Calculated properties

According to GGA-PBEsol, Ga substituting for Sn in NbNi2Sn (Fm-3m) (1 in 8) has a substitution energy of -0.74 eV.

At the GGA-PBEsol level, N substituting for O (site 3 of 3) in Na3InP2O8 (C2/m) (1 in 24) shows a substitution energy of 4.98 eV.

At the HSE level, a S substitutional on Br (S_Br) (4-fold site) in ordered Cs0.4Li0.6Br (C2/m) (1 out of 15) shows a substitution energy of 2.68 eV.

According to TM, V substituting for Mn in TaMn4Rh (F-43m) (1 in 16) (remark: doubtful: it includes the strain energy of another functional's geometry) has a substitution energy of -0.09 eV.

According to r2SCAN+SOC, a Sb substitutional on S (Sb_S) (site 2 of 2) in ordered Cd0.5Hg0.5S (Pmc21) (1 out of 16) (remark: doubtful: it includes the strain energy of another functional's geometry) has a substitution energy of 2.23 eV.

According to MACE-MPA-0 (machine-learned potential), Te substituting for Br (2-fold site) in KBr3 (R-3m) (1 in 24) has a substitution energy of 0.75 eV.

According to GGA-PBEsol, Sb substituting for Se in Cd6SSe2Te3 (Pmm2) (1 in 4) (remark: doubtful: it includes the strain energy of another functional's geometry) has a substitution energy of 2.03 eV.

According to rev-vdW-DF2, a Sb substitutional on Ge (Sb_Ge) in Hf2Ge (I4/mcm) (1 out of 8) (remark: doubtful: it includes the strain energy of another functional's geometry) has a substitution energy of 1.07 eV.

At the GGA-PBEsol level, a Ti substitutional on Bi (Ti_Bi) (site 2 of 2) in Ca2Bi2O7 (Imma) (1 out of 8) shows a substitution energy of -5.43 eV.

At the TM level, a W substitutional on Ti (W_Ti) in L12 TiIr3 (Pm-3m) (1 out of 8) (remark: doubtful: it includes the strain energy of another functional's geometry) shows a substitution energy of 1.05 eV.

At the MACE-MPA-0 (machine-learned potential) level, a Sb substitutional on Mg (Sb_Mg) in MgCN2 (P63/mmc) (1 out of 18) shows a substitution energy of 3.52 eV.

At the PET-OMat-S (machine-learned potential) level, an In substitutional on Al (In_Al) in ordered Ga0.75Al0.25P (I212121) (1 out of 4) shows a substitution energy of 0.95 eV.